Simulation summary

RPBE//rev-vdW-DF2 predicts that Me-amd adsorbed on Ni(111) (Me-amd: N,N'-dimethylacetamidinate) (remark: the same calculation in rev-vdW-DF2 missed its lab check) has a reaction energy to form it from the gases CH4, NH3 and H2 of 5.42 eV.

HSE06 predicts that interstitial O in amorphous InGaZnO4 (at a site where it rests at charge 0 as a peroxide ion, with O bonded to Ga at 1.91 Å, In at 2.13 Å, and O bonded to In at 2.19 Å, In at 2.33 Å, Fermi level at the conduction band minimum, against ½O2) (remark: a learned potential made the glass; not checked against measurements, and a related check on crystals missed; one site in one model; includes a lasting rearrangement of the glass) has a ΔE_f (charge -2) of -1.07 eV.